Calculated properties

We ran r2SCAN0 on Cu$_2$CrInO$_4$ (C2/m) (remark: not the ground state) and found that its magnetization M is 0.0 μB per atom.

When ordered La$_2$Te$_{1.5}$Se$_{0.5}$S (Pm) is calculated with DSH, the calculated band gap E$_g$ is 2.0 eV.